DFT results

Mg4Mn2As2Te3 (R-3m) / r2SCAN+rVV10 / theoretical density: 4.87 g/cm³ / decomposition energy ΔE_d (compound minus competing phases): 14 meV per atom / E_coh per atom: 3.32 eV atom⁻¹
Cu7Pd9 (Pm-3m) / r²SCAN / theoretical density: 10.79 g/cm³ / decomposition energy ΔE_d (compound minus competing phases): 20 meV per atom / E_coh per atom: 4.10 eV atom⁻¹ / total DOS at the Fermi energy: 0.74 per eV per atom
TiCa2O4 (Fddd) / r²SCAN / theoretical density: 3.18 g/cm³ / decomposition energy ΔE_d (compound minus competing phases): 47 meV per atom / E_coh per atom: 6.23 eV atom⁻¹
rock-salt BaPo / r²SCAN / theoretical density: 6.16 g/cm³ / decomposition energy ΔE_d (compound minus competing phases): -281 meV per atom / E_coh per atom: 3.99 eV atom⁻¹ [experiment: density = 6.3 g/cm³ (halite type)]
GdLi4As2 (R-3m) / r2SCAN+rVV10 / theoretical density: 4.66 g/cm³ / decomposition energy ΔE_d (compound minus competing phases): 22 meV per atom / E_coh per atom: 3.37 eV atom⁻¹ / total DOS at the Fermi energy: 0.18 per eV per atom
CdTlIBr2 (I4/mcm) / r2SCAN+rVV10 / theoretical density: 6.12 g/cm³ / decomposition energy ΔE_d (compound minus competing phases): 54 meV per atom / E_coh per atom: 2.50 eV atom⁻¹
cubic KBH4 (F-43m) / GGA-PBE / theoretical density: 1.18 g/cm³ / decomposition energy ΔE_d (compound minus competing phases): -199 meV per atom / E_coh per atom: 3.09 eV atom⁻¹ [experiment: density = 1.178 g/cm³ (cubic)]
PdK2P2 (Cmcm) / r²SCAN / theoretical density: 3.33 g/cm³ / decomposition energy ΔE_d (compound minus competing phases): 207 meV per atom / E_coh per atom: 2.95 eV atom⁻¹ / total DOS at the Fermi energy: 0.53 per eV per atom [experiment: density = 3.142 g/cm³ (K2PdAs2 type, X-ray)]
cinnabar HgTe (P3121) / r²SCAN / theoretical density: 8.32 g/cm³ / decomposition energy ΔE_d (compound minus competing phases): 34 meV per atom / E_coh per atom: 1.53 eV atom⁻¹ [experiment: HgTe (F-43m): density = 8.17 g/cm³, cohesive energy = 71.7 kcal/mol]
NiHfPH (Pnma) / GGA-PBE / theoretical density: 9.99 g/cm³ / decomposition energy ΔE_d (compound minus competing phases): 121 meV per atom / E_coh per atom: 4.91 eV atom⁻¹ / total DOS at the Fermi energy: 0.24 per eV per atom
defect chalcopyrite CdAl2S4 (I-4) / r²SCAN / theoretical density: 3.07 g/cm³ / decomposition energy ΔE_d (compound minus competing phases): -41 meV per atom [experiment: density = 3.06 g/cm³ (thiogallate)]
ZnK3RbO3 (P1) / r²SCAN / theoretical density: 3.13 g/cm³ / decomposition energy ΔE_d (compound minus competing phases): 39 meV per atom / E_coh per atom: 2.99 eV atom⁻¹
MgSr2Ge2O7 melilite / r²SCAN / theoretical density: 4.27 g/cm³ / decomposition energy ΔE_d (compound minus competing phases): -10 meV per atom / E_coh per atom: 5.36 eV atom⁻¹
KPaF6 (P-31c) / r²SCAN / theoretical density: 3.03 g/cm³ / decomposition energy ΔE_d (compound minus competing phases): 30 meV per atom / E_coh per atom: 5.39 eV atom⁻¹
AlSCl (Pmn21) / r2SCAN+rVV10 / theoretical density: 2.23 g/cm³ / decomposition energy ΔE_d (compound minus competing phases): 22 meV per atom / E_coh per atom: 4.21 eV atom⁻¹ [experiment: AlSCl (orthorhombic): density = 1.87 g/cm³]
RhTa2B2 (P4/mbm) / GGA-PBE / theoretical density: 13.51 g/cm³ / decomposition energy ΔE_d (compound minus competing phases): 78 meV per atom / E_coh per atom: 7.57 eV atom⁻¹ / total DOS at the Fermi energy: 0.57 per eV per atom
Mo2FeO6 (P42/mnm) / r2SCAN+U / theoretical density: 5.71 g/cm³ / decomposition energy ΔE_d (compound minus competing phases): 7 meV per atom
ordered Cs0.75Rb0.25Te (Pmc21) / r2SCAN+rVV10 / theoretical density: 4.85 g/cm³ / decomposition energy ΔE_d (compound minus competing phases): 2 meV per atom / E_coh per atom: 2.73 eV atom⁻¹
Na4WO5 (C2/c) / GGA-PBE / theoretical density: 4.45 g/cm³ / decomposition energy ΔE_d (compound minus competing phases): 12 meV per atom / E_coh per atom: 4.80 eV atom⁻¹
double perovskite MgBa2TeO6 / GGA-PBE / theoretical density: 6.26 g/cm³ / decomposition energy ΔE_d (compound minus competing phases): -56 meV per atom / E_coh per atom: 4.89 eV atom⁻¹
trirutile CoSb2O6 / GGA-PBE / theoretical density: 6.26 g/cm³ / decomposition energy ΔE_d (compound minus competing phases): -15 meV per atom / E_coh per atom: 4.45 eV atom⁻¹ / total DOS at the Fermi energy: 0.18 per eV per atom
AlCd2KS4 (I-42m) / r2SCAN+rVV10 / theoretical density: 3.66 g/cm³ / E_coh per atom: 3.55 eV atom⁻¹
Co4FeMn3P4 (Pm) / GGA-PBE / theoretical density: 7.18 g/cm³ / decomposition energy ΔE_d (compound minus competing phases): 3 meV per atom / E_coh per atom: 4.83 eV atom⁻¹ / total DOS at the Fermi energy: 0.37 per eV per atom
AuPtMgGd3 (P3m1) / r²SCAN / theoretical density: 10.28 g/cm³ / decomposition energy ΔE_d (compound minus competing phases): 98 meV per atom / E_coh per atom: 4.52 eV atom⁻¹ / total DOS at the Fermi energy: 0.66 per eV per atom